r2SCAN+D3(BJ)-ATM predicts that Zn substituting for Al in WAlO4 in C2/m (16.7% Zn) has a net μ<sub>spin</sub> per cell of 1 Bohr magnetons and a largest local spin magnetic moment μ<sub>spin</sub> of 0.255 Bohr magnetons. r2SCAN meta-GGA predicts that Nb on the Ti site (site 1 of 2) in SnTi<sub>3</sub> in I4/mmm (substituted fraction x = 1/27) has a substitutional energy of 0.5 eV. rVV10 predicts that an atomically thin sheet of I<sub>4</sub>InLiO<sub>12</sub> in P-1 (2L) has a cleaving energy of 0.7 J/m2. HISS gives the (10-11) surface plane of Co<sub>6</sub>Nb<sub>4</sub>Ta<sub>3</sub> in R-3m (12.6 Å thick layer) an electronic DOS in a window of about ±0.2 eV centered on the Fermi energy of 0.693 states/eV per atom. AM05 gives H<sub>2</sub>SeZr in R3m a volume per atom of 12 Å³ per atom. HSE06 hybrid DFT gives a neutral Se vacancy in Y6Ge3Se2Te in C2/m (36-atom cell, from the pure elements) (remark: doubtful: it includes the strain energy of another functional's geometry) an E<sub>f</sub> of 4.8 eV. GGA-PBEsol predicts that a (10-10) surface slab of Ag<sub>2</sub>CrO<sub>2</sub> (~10 Å thick, outermost Ag replaced by Au) (remark: doubtful) has a workfunction of 4.9 eV. HSE06 hybrid DFT gives Ga<sub>3</sub>Ti<sub>2</sub>Zn in P2/m a theoretical E<sub>g</sub> of 0.0 eV. HSE06+D3(BJ) predicts that Ga<sub>4</sub>S<sub>3</sub>Se in P-6m2 has a theoretical largest spacing between adjacent energy levels near the Fermi level of 2.155 eV and a theoretical ε(lowest unoccupied) − ε(highest occupied) of 2.155 eV. r2SCAN meta-GGA gives Co<sub>2</sub>MnNi<sub>4</sub>Pt in Fmm2 a theoretical density of 10.71 g cm⁻³, an average nearest-neighbour interatomic distance of 2.511 Å, a length of lattice vector a of 5.078 Å, a lattice parameter b of 8.287 Å, a cell parameter along the c axis of 8.886 Å and an average bond length from Ni to its 12 closest atoms of 2.544 Å. HSE06 hybrid DFT predicts that Nb on the Al site in AlPt<sub>3</sub> in I4/mcm (with 12.5% niobium) has an electronic DOS in a window of about ±0.4 eV centered on the Fermi energy of 0.408 states/eV per atom. AM05 predicts that Cu3Au-type Ir<sub>3</sub>Ta has a theoretical E<sub>g</sub> of 0.0 eV. GGA-PBEsol predicts that the (11-20) surface of Hg2ZnSTe2 in P3m1 (4.4 Å film) has an E<sub>vac</sub> − E<sub>CBM</sub> of 3.7 eV. HSE06 hybrid DFT gives AlIrLiNb in F-43m a theoretical E<sub>g</sub> of 0.6 eV. r2SCAN+SOC gives the (100) surface plane of NiPt<sub>2</sub> in I4/mmm (5.4 Å thick layer) a magnetization M of 0.5 Bohr magnetons per atom. HISS gives the (100) surface of BaCoTe2O8 in C2/m (12.7 Å film) an ionization energy of 7.2 eV. GGA-PBEsol predicts that Au on the Pd site (site 2 of 4) in AgBi<sub>2</sub>Pd<sub>9</sub> in P4/mmm (substituted fraction x = 1/18) has a substitutional energy of 0.2 eV. r2SCAN meta-GGA gives Ag<sub>3</sub>AlBa<sub>3</sub>Cd<sub>2</sub>Ge<sub>6</sub> in F222 a ΔH<sub>f</sub> of -0.4 eV per atom. r2SCAN meta-GGA gives Al on the W site in orthorhombic P<sub>2</sub>W (with 25% aluminum) a length of lattice vector a of 3.242 Å, a lattice parameter b of 11.21 Å, a cell parameter along the c axis of 5.023 Å, an average distance from the impurity site to the 7 nearest atoms of 2.580 Å and a ΔV<sub>atom</sub>/V<sub>atom</sub> of 2.893 %. HISS gives the (11-20) surface plane of CsRhSe<sub>2</sub> in P-3m1 (7.7 Å thick layer) a theoretical minimum direct energy gap of 1.642 eV. r2SCAN+D3(BJ) predicts that the (100) surface plane of BiIn in P4/nmm (12.2 Å thick layer) (remark: doubtful) has an electronic DOS in a window of about ±0.2 eV centered on the Fermi energy of 0.480 states/eV per atom. r2SCAN meta-GGA gives Ba2Cu3AuP8 in C2 a ΔH<sub>f</sub> of -0.4 eV per atom. r2SCAN meta-GGA gives Ti on the vanadium site in InMg<sub>2</sub>O<sub>6</sub>V in R3 (substituted fraction x = 1/4) a length of lattice vector a of 5.156 Å, a cell parameter along the c axis of 13.93 Å, an average distance from the impurity site to the 3 nearest atoms of 1.903 Å and a ΔV<sub>atom</sub>/V<sub>atom</sub> of 0.819 %. r2SCAN+rVV10 gives Al<sub>4</sub>CuNiPt<sub>2</sub> in Pmmm an electronic DOS in a window of about ±0.4 eV centered on the Fermi energy of 0.284 states/eV per atom.